DFT results

Within LDA, ScRhZn4 (F-43m) is found to have a hole conductivity effective mass (directional harmonic mean) of 0.149 m0.

TiIrAg2 (P4/mmm) was studied in r2SCAN+SOC, where its magnetization M equals 0.20 μB per atom.

Ti4Co7Ni (P2/m) (under an applied pressure of 20 GPa) was studied in r²SCAN, where its mean atomic volume equals 11.0 Å3/atom.

Within r²SCAN, Cs3F2Br (P-3m1) ((10-10) plane strained biaxially by -1.5%) is found to have a mean atomic volume of 32.5 Å3/atom.

AgZn2InO4 (I-42m) was studied in HISS, where its mean atomic volume equals 13.6 Å3/atom.

Nb3Pd (Cmmm) was studied in HSE06, where its N(E) within ~0.2 eV of EF equals 0.657 states/eV per atom and its average Fermi velocity equals 5.166 10⁵ m/s.

Pt4Zn6LiAu (I4/mmm) was studied in GGA-PBEsol, where its bulk elastic modulus equals 152 GPa.

Within HSE06, Y2Cu6B (Fm-3m) is found to have a calculated energy gap of 0.00 eV.

RbErTe2 (R-3m) was studied in r²SCAN, where its N(E) within ~0.2 eV of EF equals 1.263 states/eV per atom, its average Fermi velocity equals 0.751 10⁵ m/s, its spin polarisation near the Fermi level equals -83.90 % and its largest local spin magnetic moment μ_spin equals 2.686 μ_B.

Hf2NiGa3 (R-3m) was studied in PET-OMat-S (machine-learned potential), where its bulk elastic modulus equals 130 GPa.

Within PBEsol+U, ordered ZnS0.2Se0.6Te0.2 (R3m) is found to have a calculated energy gap of 0.54 eV.

Within LDA, Pb2Fe2OS2F2 (I4/mmm) (-2% biaxial strain in the (001) plane) is found to have a magnetization M of 0.77 μB per atom.